Simulation summary

rev-vdW-DF2//r2SCAN+rVV10 run on Si2N2O (amorphous, surface groups per nm²: 1.7 NH2, 3.4 OH, 3.4 NH), etch step (*O)Si(OH)3 + H2O(g) → *OH + Si(OH)4(g) (H2O breaking the last Si-O back bond; once the site has reacted with 2 H2O), Si site with initial Si-O bond lengths of 1.62, 1.63, 1.63 and 1.68 Å, cleavage of the 1.68 Å bond, 1.18 nm² surface cell (remark: r2SCAN+rVV10 missed its lab check on barriers; a higher saddle may lie on the way; its edge-sharing tetrahedra may be unusually reactive; one patch of a glass that a learned potential made; one site of one small amorphous model; the surface is metastable, as it has a lower form) finished: ΔE‡ relative to the adsorbed reactants = 1.20 eV, barrier height relative to the separated reactants = 0.59 eV
LDA on r2SCAN+rVV10 geometries run on unsupported MgO(100) film (NaCl structure, Fm-3m, 7 cation layers), unpassivated slab, 3×3 in-plane supercell, 1 Zn in place of Mg per 79 Å², dopants in the second cation plane (remark: not checked against measurements) finished: solution energy (taking up wurtzite ZnO and giving off rock-salt MgO) = 0.089 eV per Zn, dopant-induced shift in the vacuum-level step ΔE_vac (dopant side minus far side) = 0.01 eV
r2SCAN molecular dynamics run on GaN(0001), with three Cl for every four top Ga atoms, recoil ejection of Ga from the surface, kick along the outward normal to the Ga atom, which has 3 Ga-N and 2 Ga-Cl bonds to the surface and lies 2.12 Å below the highest atom, 1.05 nm² cell at 0 K (remark: not checked against measurements; may be off, as the trajectory didn't conserve energy well; it passes close to another atom; from the kinematics of one elastic head-on hit from behind, so not a sputtering threshold) finished: lowest helium-ion bombardment energy capable of producing the threshold recoil = 33.8 eV, lowest neon-ion bombardment energy capable of producing the threshold recoil = 9.98 eV, lowest argon-ion bombardment energy capable of producing the threshold recoil = 7.50 eV, lowest krypton-ion bombardment energy capable of producing the threshold recoil = 7.01 eV, lowest xenon-ion bombardment energy capable of producing the threshold recoil = 7.67 eV, minimum incident electron energy to transfer the threshold recoil energy = 187 keV
rev-vdW-DF2//r2SCAN+rVV10 run on α-cristobalite SiO2(101) with 4.9 Q3 silanols (single Si-OH) per nm², reaction O-AlEt2* + O3 → O-AlEt(CH2CH2-OOOH)* (oxidant's insertion; following O-H* + AlEt3 → O-AlEt2* + C2H6; the grafted Al is bonded to one O and one OH of the surface), periodic surface cell, 1.63 nm² (remark: not checked against measurements) finished: ΔE_rxn from the separated reactants to the product = -1.94 eV, reaction energy at the most stable site found, from separated reactants to product = -2.30 eV
HSE06 on r2SCAN geometries run on amorphous indium gallium zinc oxide with an atomic ratio of In:Ga:Zn = 1:4:1, O atom (bonded to 1 In and 2 Ga; 3.16 Å from the defect) at an O vacancy holding one H (charge +1; as H on metal; the missing O was bonded to 1 In, 1 Ga and 1 Zn; nearest metals Ga at 1.9 Å, In at 2.1 Å, Zn at 2.2 Å, Ga at 3.5 Å and Zn at 3.6 Å) (remark: such values missed their lab check; a learned potential made the glass) finished: ¹⁷O quadrupolar coupling constant C_Q = 5.07 MHz
DD-RSH-CAM run on Ge4SeS3 (space group P-1), Ca on Ge's site, an ordered alloy, on the 2i site with 3 S neighbours at a mean 2.44 Å finished: sole stable charge state = 0.00 e
DFT (r2SCAN) run on Mg atom dissolved interstitially in amorphous Ti47N33O20, initially placed in the largest voids and relaxed, averaged over sites (remark: a learned potential made the glass) finished: QTAIM charge of Mg at the equilibrium position = 1.72 e, volume of the Bader basin of Mg at its resting site = 4.8 Å³, Mg magnetic moment at the energy minimum = 0 Bohr magnetons, dNN of Mg at its relaxed site = 1.99 Å
r2SCAN on r2SCAN+rVV10 geometries run on Hf2Si2O5N2 with an amorphous structure, reaction Si-N + HBr → Si-Br + H-N of one molecule with one Si-N bond, 3-bond average, typical sites (remark: the same calculation in r2SCAN+rVV10 missed its lab check on reaction energies; a learned potential made the glass; the search is unsure in glasses with a metal; many such bonds gave no path; at some sites the attacked bond doesn't fully break) finished: energy change on reaction, starting from the free gas and the gas-free glass (negative when favoured) = 0.94 eV